* rhombohedral ordered AlP0.5Sb0.5 in No. 160: RPBE (remark: doubtful: it includes the strain energy of another functional's geometry) formation energy -0.31 eV per atom
* orthorhombic Ru-Fe-Pt compound RuFe5Pt2 in No. 65: r2SCAN (remark: doubtful: it includes the strain energy of another functional's geometry) formation energy -0.09 eV per atom
* hexagonal erbium chromium germanide (ErCr6Ge6) in No. 191: PBE formation energy -0.19 eV per atom
* TaNb3VN5 in R3m: PBEsol formation energy -1.16 eV per atom
* trigonal cesium copper aluminum chloride (Cs2CuAlCl6) in No. 164: LDA (remark: doubtful: it includes the strain energy of another functional's geometry) formation energy -1.73 eV per atom
* monoclinic yttrium scandium aluminum oxide (YScAl2O6) in No. 14: SevenNet-0+D3(BJ) (machine-learned potential) formation energy -3.21 eV per atom
* Ag3CuIn2Sn2 in Pm: PET-OMat-S (machine-learned potential) formation energy 0.02 eV per atom
* tetragonal FeCaCO2 in No. 123: PBE formation energy -0.74 eV per atom
* Cd2TiGeO6 in R3: MACE-MPA-0 (machine-learned potential) formation energy -1.98 eV per atom
* tetragonal Lu3Si2F in No. 115: PBEsol formation energy -1.09 eV per atom
* rhombohedral lithium tin tungsten selenide (Li2SnWSe6) in No. 146: PBEsol formation energy -0.50 eV per atom
* monoclinic ordered NiSi0.25Ge0.75 in No. 11: PET-OMat-S (machine-learned potential) formation energy -0.33 eV per atom
* tetragonal Ta-Co-Al compound TaCo2Al in No. 123: WC (remark: doubtful: it includes the strain energy of another functional's geometry) formation energy -0.40 eV per atom
* monoclinic ordered Sn0.25Ge0.75Se in No. 8: SevenNet-l3i5 (machine-learned potential) formation energy -0.28 eV per atom
* rock-salt zirconium mononitride in No. 225: PBEsol formation energy -1.97 eV per atom [measured: formation enthalpy = -87 kcal/mol (298 K)]
* Ir2NiCu3 in P-3m1: MACE-MPA-0 (machine-learned potential) formation energy 0.07 eV per atom
* orthorhombic AlIn2P2Sb in No. 44: PBE formation energy -0.22 eV per atom
* orthorhombic yttrium niobium oxide (Y3NbO7) in No. 65: MS2 (remark: doubtful: it includes the strain energy of another functional's geometry) formation energy -3.43 eV per atom
* cubic Ge3N4 (germanium(IV) nitride) in No. 220: PBEsol formation energy -0.14 eV per atom [measured: Ge3N4 (phase not stated): formation enthalpy = -15.7 kcal/mol (298 K)]
* tetragonal ordered Sc0.5Ga0.5N in No. 123: LDA formation energy -1.24 eV per atom
* hexagonal silver telluride (AgTe) in No. 186: MACE-MPA-0 (machine-learned potential) formation energy 0.04 eV per atom
* monoclinic WHfGe2Si2 in No. 5: RPBE (remark: doubtful: it includes the strain energy of another functional's geometry) formation energy -0.16 eV per atom
* rhombohedral Nb3TaCP3 in No. 160: MS2 (remark: doubtful: it includes the strain energy of another functional's geometry) formation energy -0.54 eV per atom
* cubic Mg-Tl-Zn compound Mg2TlZn in No. 216: PBE formation energy 0.09 eV per atom
* trigonal Ge5C3 in No. 156: PET-OMAD-S (machine-learned potential) formation energy 0.47 eV per atom
* monoclinic ordered Ti0.25Zr0.75O2 in No. 10: r2SCAN (remark: doubtful: it includes the strain energy of another functional's geometry) formation energy -3.56 eV per atom
* orthorhombic InAlSc3YP6 in No. 25: SevenNet-l3i5 (machine-learned potential) formation energy -1.00 eV per atom
* cubic Na-Hg-Sn compound Na2HgSn in No. 216: PET-OMAD-S (machine-learned potential) formation energy -0.24 eV per atom
* monoclinic MoHfSe2Te2 in No. 10: rev-vdW-DF2 formation energy -0.59 eV per atom
* Ag3Au3Pb2 in R3m: PET-OMat-S (machine-learned potential) formation energy 0.04 eV per atom
* trigonal SiC (silicon carbide) in No. 156: PBE formation energy -0.04 eV per atom [measured: SiC (β, cubic, F-43m): formation enthalpy = -65.3 kJ/mol (298 K)]
* cubic Mg-Li-Sn compound MgLiSn in No. 216: PET-OMat-S (machine-learned potential) formation energy -0.12 eV per atom